Simulation summary

rutile TiO2 in P42/mnm, Pd_Ti center, charge -1, spin 1/2, about D2h symmetry, nucleus: Pd with 6 O at 2.02 to 2.11 Å, part of the defect and with the most spin
functional: PBEsol on HSE06 geometries
remark: transition-metal guests' couplings missed their lab check; the orbital term is left out, and may be large
axial term (A∥ − a)/2 of the hyperfine interaction with the palladium-105 nucleus: -29.6 MHz